First-principles data

PET-OMat-S (machine-learned potential) gives ordered Cd2MnS1.5Se1.5 in P3m1 an elastic constant C44 of 13.32 GPa, a Poisson's ratio (Hill average) of 0.360, a longitudinal speed of sound in a polycrystal of 3.874 km/s, a transverse speed of sound in a polycrystal of 1.813 km/s and an elastic Debye temperature of 203.6 K.
r2SCAN gives Mg2ZnO3 in P-3m1 (-1.2% biaxial strain in the (0001) plane) a hole mass (harmonic mean over directions) of 1.095 m_e, an energy relative to the unstrained cell of 3.672 meV/atom and a mean in-plane stress, positive in tension of -4.944 GPa.